Calculated properties

Q: What does DFT (PBE) give for Mg3Zn5O8 [Pm] (+1% uniaxial strain along [001])?
A: The directional harmonic mean hole mass ⟨1/m_h*⟩⁻¹ is 0.792 m0.

Task: estimate the rev-vdW-DF2 result for ScGe₂SbS₅ [P3m1, trigonal] (remark: doubtful).
Answer: directional harmonic mean hole mass ⟨1/m_h*⟩⁻¹ 1.261 m0

Q: What does r2SCAN+rVV10 give for ordered HfSn₀.₅Si₀.₅O₄ [I-4m2, tetragonal] (remark: doubtful)?
A: The directional harmonic mean hole mass ⟨1/m_h*⟩⁻¹ is 1.473 m0.

Task: estimate the vdW-DF result for BaAl₂HfO₆ [R32, rhombohedral].
Answer: directional harmonic mean hole mass ⟨1/m_h*⟩⁻¹ 1.091 m0

Q: What does PBE+D3(BJ) give for In2GaAlAs2P2 [Pmm2] (+3% shear strain between [100] and [010])?
A: The directional harmonic mean hole mass ⟨1/m_h*⟩⁻¹ is 0.170 m0.

Task: estimate the rVV10 result for ordered Sr₀.₅Ca₀.₅S [P4/mmm, tetragonal].
Answer: directional harmonic mean hole mass ⟨1/m_h*⟩⁻¹ 0.508 m0, isotropic shear modulus μ (Hill approximation) 36.85 GPa, Hill-averaged Young's modulus 90.55 GPa, elastic stiffness c11 102.0 GPa and elastic stiffness c12 44.22 GPa

Task: estimate the DFT (LDA) result for K2AgAlCl6 [Fm-3m] (-0.8% biaxial strain in the (001) plane) (remark: doubtful).
Answer: directional harmonic mean hole mass ⟨1/m_h*⟩⁻¹ 0.958 m0

Q: What does DFT (PBEsol) give for AlNbO4 [P21] (remark: doubtful)?
A: The directional harmonic mean hole mass ⟨1/m_h*⟩⁻¹ is 2.480 m0.

Task: estimate the DFT (PBE) result for Sc3AlN4 [Pm].
Answer: directional harmonic mean hole mass ⟨1/m_h*⟩⁻¹ 0.415 m0

Q: What does GLLB-SC give for PbCdSe₂ [R3m, rhombohedral]?
A: The directional harmonic mean hole mass ⟨1/m_h*⟩⁻¹ is 0.644 m0.

Q: What does r2SCAN+rVV10 give for Pb₃ZrTi₂O₉ [Cmm2, orthorhombic] (strained +2.25% in shear between [010] and [100]) (remark: doubtful)?
A: The directional harmonic mean hole mass ⟨1/m_h*⟩⁻¹ is 0.582 m0.

Task: estimate the optB88-vdW result for Li2SbAsO6 [R-3] (R-3 order with 100% unlike pairs) (remark: doubtful).
Answer: directional harmonic mean hole mass ⟨1/m_h*⟩⁻¹ 3.356 m0

Task: estimate the rSCAN result for InGaAlP3 [Imm2].
Answer: directional harmonic mean hole mass ⟨1/m_h*⟩⁻¹ 0.253 m0

Task: estimate the DFT (PBE) result for Ag₅FBr₄ [I4/mmm, tetragonal] (remark: doubtful).
Answer: directional harmonic mean hole mass ⟨1/m_h*⟩⁻¹ 8.486 m0

Task: estimate the DFT (r2SCAN) result for a 2D form of ordered Hf₀.₅Zr₀.₅Si₀.₅Ge₀.₅Te₄.
Answer: directional harmonic mean hole mass ⟨1/m_h*⟩⁻¹ 0.241 m0

Task: estimate the DFT (PBEsol) result for YB₃O₆ [Ibam, orthorhombic] (+2.4% biaxial strain in (100), no Poisson relaxation).
Answer: directional harmonic mean hole mass ⟨1/m_h*⟩⁻¹ 2.260 m0, strain energy 14.66 meV atom⁻¹ and ⟨σ_∥⟩ (tension positive) 9.447 GPa

Q: What does r2SCAN+rVV10 give for InCl [I4/mmm, tetragonal]?
A: The directional harmonic mean hole mass ⟨1/m_h*⟩⁻¹ is 0.800 m0.

Q: What does DFT (PBEsol) give for Ge₂SiN₄ [Cc, monoclinic] (+3% biaxial strain in (100), no Poisson relaxation) (remark: doubtful)?
A: The directional harmonic mean hole mass ⟨1/m_h*⟩⁻¹ is 1.429 m0 and the strain energy is 29.66 meV atom⁻¹.

Task: estimate the DFT (LDA) result for ordered AlP₀.₄As₀.₆ [R3m, rhombohedral].
Answer: directional harmonic mean hole mass ⟨1/m_h*⟩⁻¹ 0.281 m0

Q: What does DFT (PBE) give for Sn₂O₃ [P2₁/c, monoclinic] (lattice fixed to that of Pb₂O₃)?
A: The directional harmonic mean hole mass ⟨1/m_h*⟩⁻¹ is 1.589 m0.

Task: estimate the rev-vdW-DF2 result for Al₂BP₃ [P3m1, trigonal] (lattice fixed to that of Ga₂BP₃).
Answer: directional harmonic mean hole mass ⟨1/m_h*⟩⁻¹ 0.348 m0

Experimentally, unstrained CdS (wurtzite, P63mc) has a hole mass of 0.8 m_e.
Task: estimate the DFT (PBEsol) result for zinc-blende CdS [F-43m, cubic] (-0.75% biaxial strain parallel to (110)).
Answer: directional harmonic mean hole mass ⟨1/m_h*⟩⁻¹ 0.272 m0, strain energy 0.917 meV atom⁻¹ and ⟨σ_∥⟩ (tension positive) -0.669 GPa

Task: estimate the DFT (r2SCAN) result for ordered In₀.₄Ga₀.₆P₀.₄As₀.₆ [Imm2, orthorhombic] (external pressure of 1 GPa).
Answer: directional harmonic mean hole mass ⟨1/m_h*⟩⁻¹ 0.144 m0

Q: What does PW91 give for Te₂MoO₉ [Cmmm, orthorhombic] (remark: doubtful: the gap is so narrow that the bands may be inverted)?
A: The directional harmonic mean hole mass ⟨1/m_h*⟩⁻¹ is 1.598 m0.